DFT results

formula & symmetry & system & experiment & method & remark & result \\
\hline
AlGa3N4 & P-43m & B substituting for Al, 1 in 4 & - & DFT (PBEsol) & - & substitution energy E$_{sub}$ 1.79 eV \\
ordered In$_{0.8}$Ga$_{0.2}$As$_{0.4}$Sb$_{0.6}$ & Cm & - & - & AM05 & - & theoretical E$_{gap}$ (HOMO-LUMO) 0.000 eV \\
ScNbSe$_{2}$Te$_{2}$ & Pmn2$_{1}$ & freestanding sheet, 2 layers & - & PBE+D3(BJ) & - & theoretical E$_{gap}$ 0.00 eV \\
ScIr3 & - & (111) film, about 9 Å thick, with Ti for the outermost Sc & - & DFT (PBEsol) & - & near-Fermi-level density of states (DOS, window half-width ≈ 0.2 eV) 1.156 states/eV per atom \\
Hf$_{2}$SnS$_{6}$ & C2/m & freestanding sheet, 1 layer & - & PBE+D3(BJ) & - & cleaving energy 0.35 J/m2 \\
InGaO$_{3}$ & R32 & Pb at the Ga position, 1 in 8 & - & DFT (PBEsol) & - & a 5.341 Å; lattice constant c 14.03 Å; doped-site bond distance d$_{avg}$, averaged over the 6 nearest neighbours 2.268 Å; relative change in volume per atom 3.036 % \\
rocksalt magnesium selenide & Fm-3m & As at the Se position, 1 in 16 & undoped MgSe (zincblende, F-43m): band gap 4.0 eV & r2SCAN meta-GGA & - & theoretical widest band gap in the vicinity of the Fermi level 2.091 eV; theoretical E$_{gap}$ (HOMO-LUMO) 0.000 eV \\
ordered Sc$_{0.4}$In$_{0.2}$Ga$_{0.4}$N & C2/m & - & - & DFT (PBEsol) & - & mean atomic volume 10.8 Å^3/atom \\
MnTe$_{2}$ (manganese ditelluride) & - & film, in (001) orientation,, about 8 Å thick, with Cr for the outermost Mn & - & DFT (PBE) & - & average nearest-neighbor distance 2.628 Å; vertical height h between the lowest and highest atoms 5.780 Å; separation between a replacement atom and the closest atom in the rest of the thin film 2.597 Å \\
half-Heusler ScNiSb & - & neutral Sb vacancy defect, 48-atom cell, from the pure elements & - & DFT (PBE) & doubtful: it includes the strain energy of another functional's geometry & E$_{f}$ 4.79 eV \\
TiNb$_{3}$Al$_{2}$C$_{2}$ & P3m1 & N at the C position (next to 3 Nb and 3 Ti), 1 in 8 & - & DFT (PBEsol) & - & near-Fermi-level density of states (DOS, window half-width ≈ 0.4 eV) 0.383 states/eV per atom \\
MnSe (manganese(II) selenide) & R-3m & - & - & DFT (PBE) & - & a 3.823 Å; lattice constant c 9.321 Å \\